DFT results

PET-OMAD-S+D3(BJ) (machine-learned potential) gives Al<sub>4</sub>Ga<sub>3</sub>As<sub>7</sub> [R3m, #160] (R3m-ordered, unlike-pair fraction 14%) an energy per atom referenced to the R3m-ordered phase with 29% unlike pairs of -0.948 meV per atom. PBE gives Ga<sub>3</sub>In<sub>4</sub>As<sub>7</sub> [R3m, #160] (R3m-ordered, unlike-pair fraction 43%) an energy per atom referenced to the R3m-ordered phase with 29% unlike pairs of 0.354 meV per atom.